DFT results

Compound  Space group  Case  Method  Result
ZrNb4Mn5  P4/mmm  (101) surface, 11.9 Å film  HSE06  density of states within about 0.2 eV of the Fermi energy 0.319 states/eV per atom; spin polarization near the Fermi level -19.10 %; largest local spin magnetic moment μ_spin 4.190 μ_B
MoHfGe  Pnma  (100) facet, 13.9 Å thick  rMS-RPBEl  density of states within about 0.2 eV of the Fermi energy 0.516 states/eV per atom
SrMgPd4Sn2  R-3m  -  r2SCAN  density of states within about 0.2 eV of the Fermi energy 0.424 states/eV per atom
Nb4V2Mo3  P-3m1  -  PBEsol  density of states within about 0.2 eV of the Fermi energy 1.000 states/eV per atom; Voigt–Reuss–Hill shear modulus 50.07 GPa; Young's modulus (Voigt–Reuss–Hill average) 139.4 GPa; C11 273.8 GPa; C12 180.7 GPa; C13 185.5 GPa
Y5S6  C2/m  (010) facet, 17.3 Å thick  LDA  density of states within about 0.2 eV of the Fermi energy 0.408 states/eV per atom
Pt4Cu5Al  P-1  (100) surface, 8.4 Å film  WC  density of states within about 0.2 eV of the Fermi energy 0.403 states/eV per atom
Cu4Au5Ge  P4/mmm  (101) facet, 6.1 Å thick  HSE06  density of states within about 0.2 eV of the Fermi energy 0.282 states/eV per atom
MoTaZr2C4  R3m  -  optB88-vdW  density of states within about 0.2 eV of the Fermi energy 0.345 states/eV per atom